Calculated properties

r2SCAN+rVV10 gives CaAl2Se4 (space group I422) a conduction-band effective mass of 0.43 m_e.
r2SCAN+rVV10 predicts that C7H12Cl3NO4S (space group P-1) has a calculated energy gap of 2.87 eV.
r2SCAN+rVV10 predicts that NaPaNpSe4 (space group Imma) has a Pa 6d orbital occupancy per atom of 2.3, a Pa 5f orbital occupancy per atom of 1.8, a centroid of the occupied Pa 5f PDOS (E_VBM = 0) of -1.04 eV, a Np 6d orbital occupancy per atom of 1.8, a Np 5f orbital occupancy per atom of 4.2 and a centroid of the occupied Np 5f PDOS (E_VBM = 0) of -0.85 eV.
r2SCAN+rVV10 gives Fr2NiCrS4 (space group P-1) a net magnetization of 0.00 Bohr magnetons per atom.